DFT results

crystal & symmetry & method & result \\
\hline
Y$_{2}$Ni$_{3}$Al$_{9}$ & Cmcm, No. 63 & r²SCAN & nearest neighbours (Ni–Al) 2.48 Å; nearest neighbours (Y–Al) 2.96 Å \\
YbIrSb & Pnma, No. 62 & r²SCAN & sizes of spin moments (with spin-orbit coupling, Yb) 0.19 μB; net spin moment (with spin-orbit coupling) 0.19 μB per formula unit \\